Crystal; Space group; Method; Remark; Highest Γ-point phonon frequency [cm⁻¹]
Ba2TlVO6; #87; DFT (r2SCAN); "doubtful; without LO-TO splitting"; 749